DFT results

RPBE against the same structure gives Ti2ZnN MAX phase (compare: structure) a RPBE energy relative to the lower-energy structure reported for its trial of 22 meV/atom.